DFT results

perovskite ErGaO3
functional: HSE06
remark: 4f levels left out
calculated band gap: 5.82 eV

LN-type zinc metastannate
functional: r²SCAN
shear modulus of elasticity: 84 GPa
Young's modulus: 221 GPa

chalcopyrite ZnGeSb2 (I-42d)
functional: r²SCANh
net magnetization: 0.00 μB per atom

Li2CuVS4 (P-42m)
functional: r²SCAN
density ρ: 2.26 g/cm3
E_hull (compound itself excluded from the hull): -2 meV atom⁻¹
cohesive energy of the solid: 4.03 eV per atom

CoNi2Be3 (P-3m1)
functional: r²SCAN
shear modulus of elasticity: 140 GPa
Young's modulus: 342 GPa

Pb2SnAs2 (R-3m), start: r²SCAN
functional: G0W0@r²SCAN
hot-electron lifetime at 2 eV (G0W0): 10.5 fs
hot-electron inelastic mean free path at 2 eV calculated with G0W0: 13.2 nm
hot-hole lifetime at 2 eV (G0W0): 11.7 fs
G0W0 hole inelastic mean free path at 2 eV: 8.1 nm
hot-electron inelastic mean free path at 5 eV calculated with G0W0: 2.2 nm

Ca2FeOsO6 (Pca2_1)
functional: r²SCAN+U
K0: 175 GPa

Sc3SiO (Pm-3m)
functional: PBEsol
cell volume per atom: 15.5 A^3/atom

AgCuCdO4 (C2/c), temperature: 300
functional: Boltzmann equation in PET-MAD, on a structure that the potential relaxed and DFT didn't
average phonon thermal conductivity at room temperature from Boltzmann transport with an ML potential: 6.12 W/m·K
largest principal value of the lattice thermal conductivity tensor at room temperature (machine learning interatomic potential, phonon BTE): 6.54 W/m·K
lattice thermal conductivity along the least conductive direction at room temperature (BTE, machine-learned potential): 5.45 W/m·K
anisotropy factor κ_lat(max)/κ_lat(min) at room temperature from the BTE with MLIP force constants: 1.20
average lattice thermal conductivity without isotope scattering at room temperature from the Boltzmann transport equation with a machine-learned interatomic potential: 6.18 W/m·K
mean ratio of phonon linewidth to phonon frequency at room temperature from the Boltzmann equation with MLIP force constants: 1.85 %

nitrogen trifluoride (NF3) (P6_3mc)
functional: r²SCAN
enthalpy of formation: -0.53 eV per atom

sodium iodide (NaI) (P6_3/mmc)
functional: r²SCAN
optical permittivity ε_opt: 2.66
lowest zone-center optical phonon frequency: 41 cm⁻¹
highest zone-centre vibrational frequency including the LO shift: 176 cm⁻¹
mean infrared-active phonon frequency: 121 cm⁻¹
experiment: NaI (rock-salt, Fm-3m): electronic permittivity 2.91 (square of optical refractive index)

TaCrB2 (Amm2)
functional: PBEsol
calculated band gap: 0.00 eV

BiVO3 (P21/c)
functional: r²SCAN+U, with HSE06's ε∞
highest zone-centre vibrational frequency including the LO shift: 650 cm⁻¹
greatest of the three principal refractive indices: 2.57

Re2AgB3 (P-3m1)
functional: r²SCAN+rVV10
shear modulus of elasticity: 108 GPa
Young's modulus: 283 GPa

CsEr2TaW2O12 (C2/c)
functional: PBE0
remark: 4f levels left out
calculated direct band gap: 6.59 eV

Ni2Be2P (P-3m1)
functional: r²SCAN
shear modulus of elasticity: 93 GPa
Young's modulus: 235 GPa

Sr7Ga4Al6Ge36 (P23)
functional: r²SCAN
cell volume per atom: 23.2 A^3/atom

Be2AlF7 (P312), temperature: 300, grain: 20
functional: Boltzmann equation in r²SCAN
average lattice thermal conductivity at room temperature from the Boltzmann transport equation with r2SCAN: 9.88 W/m·K
lowest directional κL at room temperature (r2SCAN, phonon BTE): 9.22 W/m·K
lattice thermal conductivity anisotropy ratio κ_max/κ_min at room temperature (BTE, r2SCAN): 1.11
average relative linewidth ⟨Γ/ω⟩ at room temperature from the r2SCAN phonon Boltzmann equation: 1.53 %
relative coherence contribution to the lattice thermal conductivity at room temperature (BTE, r2SCAN): 3.18 %
average lattice thermal conductivity at room temperature for a grain size of 20 nm (r2SCAN): 4.2 W/m·K

δ-Sb2Te
functional: r²SCAN+D4
hyperbolic window width ΔE: 0.00 eV
C* value in CIELAB colour space: 4
CIELAB L*: 87
redness (a*): 1
CIE b*: -4
planar-surface αs: 33 %

SrZn2Ga2N4 (P4/m)
functional: r²SCAN
K0: 141 GPa

Sm2Gd2Cu2TiO10 (P2_1/c)
functional: r²SCAN+U, with HSE06's ε∞
highest zone-centre vibrational frequency including the LO shift: 758 cm⁻¹
greatest of the three principal refractive indices: 2.22

C11b Hf2Cu
functional: r²SCAN+rVV10
enthalpy of formation: -0.15 eV per atom

NaGaTe2 (I4/mcm), (100) surface
functional: r²SCAN+rVV10
surface formation energy: 0.29 J/m2

GdBiFe2O6 (Pmn21)
functional: r²SCAN
remark: the magnetic order is undecided
net magnetization: 0.00 μB per atom

Mn2PdAl2B2 (Cmmm), double counting: fixed, bands: r2scan, kelvin: 600
functional: r²SCAN+DMFT at 600 K with a fixed double counting, paramagnetic, with an assumed rate for phonons
electrical resistivity at 600 K from dynamical mean-field theory: 100 uOhm cm

MnCoGe (Pnma)
functional: r²SCAN
enthalpy of formation: -0.22 eV per atom

Cd3Ga2As2Se2S (Pmn21)
functional: DD-r²SCANH with spin-orbit coupling
Eg^dir − Eg (DD-r2SCANH): 0.00 eV

alpha-calcium metasilicate (C2/c)
functional: PBE0
optical permittivity ε_opt: 2.61
lowest zone-center optical phonon frequency: 66 cm⁻¹
highest zone-centre vibrational frequency including the LO shift: 1178 cm⁻¹

BaSe2 (C2/c), temperature: 600, bands: hse06, carriers: electrons, doping: 19
functional: AMSET without the carriers' screening of phonons (r²SCAN's bands fitted to HSE06's, with spin-orbit coupling)
thermoelectric power from AMSET for 10¹⁹ electrons/cm³ at 600 K: -510 uV/K
AMSET power factor at 600 K and optimal electron doping: 42.6 μW/(cm K²)
(S²σ)_max along the best-performing axis (n-type, T = 600 K, AMSET): 102.6 μW/(cm K²)
ratio of the maximum n-type power factor along the best axis to the worst-axis power factor at the same carrier concentration (AMSET, 600 K): 425.2

KSrSi2O6 (Fm-3m)
functional: r²SCAN
cell volume per atom: 9.7 A^3/atom

InBS2 (I4/mcm)
functional: r²SCAN with independent particles and HSE06's gap, where absorption reaches 1 per μm
remark: by direct transitions alone, 1.40 eV above the indirect gap
optical absorption edge taken at α = 1 μm⁻¹: 2.43 eV

CuPtO2 (Pmna), temperature: 300, mass of: Pt, mass: 106.4
functional: Boltzmann equation in r²SCAN+U, with Pt's mass set to 106.4
remark: without scattering by spins
lattice thermal conductivity along the b axis at room temperature (BTE, r2SCAN+U) with the atomic mass of one element modified: 44.34 W/m·K
κph ∥ c (300 K, phonon BTE, r2SCAN+U, mass of one atomic species changed): 52.23 W/m·K